Computed values

Crystal, Case, Method, Remark, "EB(Ti 2p3/2) (EF = 0, calibrated to one experimental line) [eV]"
"TiN(111), with a full layer of O in the places of the next N, and H on one O in three", "surface Ti atom (bonded to 3 O, and to O of the adsorbate; 0.6 Å above the adsorbate-free surface's top heavy atom) beside intact adsorbed OH, coverage 1.08 per nm²", r2SCAN ΔSCF on r2SCAN+rVV10 geometries, "its lab check passed, but had no case like this; an idealized termination; its calibration, in a metal, may not carry over; at best metastable, as a reacted form is lower; a bond of the surface opens", 455.98
bare (001) surface of C54-TiSi2, "surface Ti atom (bonded to H and 8 Si, and to Si of the adsorbate; 0.1 Å above the adsorbate-free surface's top heavy atom; one of 3 alike) beside intact adsorbed Si2H6, surface coverage 0.64 nm⁻²", RPBE ΔSCF on r2SCAN+rVV10 geometries, "its lab check passed, but had no case like this; the thin slab distorts; the surface is metastable, as it has a lower form; partly dissociated, with a bond stretched by over 18%; its calibration, in a metal, may not carry over; at best metastable, as a reacted form is lower", 453.89